crystal & symmetry & experiment & method & remark & result \\
\hline
Ca3TiOS4 & P-1 & - & r²SCAN & - & calculated direct band gap 1.63 eV \\
BaSO4 & I-4 & - & HSE & - & calculated direct band gap 7.65 eV; calculated E_g (with SOC) 7.37 eV \\
Sc2MoN4 & Imma & - & r²SCAN & - & calculated direct band gap 1.46 eV \\
MnTiN2 & Pna21 & - & HSE & - & calculated direct band gap 2.70 eV \\
Al2O3 & R-3m & Al2O3 (α, R-3c): band gap 8.8 eV (direct) & HSE & - & calculated direct band gap 4.19 eV \\
Cd2Au2S3 & F222 & - & HSE & - & calculated direct band gap 1.04 eV \\
CrTiF8 & Cmm2 & - & r2SCAN+U+rVV10 & - & calculated direct band gap 1.24 eV \\
B2O3 & R-3c & - & HSE & - & calculated direct band gap 7.00 eV \\
Cu2FeGaTe4 & P-4m2 & - & HSE & - & calculated direct band gap 0.96 eV; calculated E_g (with SOC) 0.86 eV \\
Ho2CuO4 & I4/mmm & - & r²SCAN & 4f levels left out & calculated direct band gap 1.12 eV \\
BaB5O4 & Pmn21 & - & GGA-PBEsol & - & calculated direct band gap 0.85 eV \\
BeCN2 & Pc & - & HSE & - & calculated direct band gap 3.08 eV \\